Simulation summary

Task: estimate the vdW-DF2 result for Cs3Au2I (P4/mmm).
Answer: elastic stiffness constant C13 7.26 GPa, elastic stiffness constant C33 22.27 GPa, elastic stiffness constant C44 6.32 GPa, ν (Hill average) 0.266, polycrystalline longitudinal elastic wave velocity v_l 1.995 km s⁻¹ and transverse sound velocity v_t of the polycrystalline aggregate 1.127 km s⁻¹

Q: What does DFT-PBEsol give for Nb2Ir2GaBi (I-42d, no. 122)?
A: The elastic stiffness constant C13 is 139.9 GPa, the elastic stiffness constant C33 is 253.6 GPa, the elastic stiffness constant C44 is 71.08 GPa, the ν (Hill average) is 0.337, the polycrystalline longitudinal elastic wave velocity v_l is 4.665 km s⁻¹ and the transverse sound velocity v_t of the polycrystalline aggregate is 2.315 km s⁻¹.

Q: What does DFT (r2SCAN) give for CaNiO (P42/mmc, no. 131) (with the lattice vectors of CaNiN) (remark: doubtful: a control may not isolate what it is meant to, or may not be quite as described)?
A: The elastic stiffness constant C13 is 40.91 GPa.

Task: estimate the rVV10 result for LaVMnP2 (I-4m2, no. 119) (remark: doubtful).
Answer: elastic stiffness constant C13 75.40 GPa, elastic stiffness constant C33 125.7 GPa, elastic stiffness constant C44 40.66 GPa, largest local magnetic moment (spin contribution) 2.082 μ_B, magnetocrystalline anisotropy energy (positive for an easy axis) 0.042 meV atom⁻¹ and magnetocrystalline anisotropy energy per unit volume (positive values favor an easy axis) 0.382 MJ/m³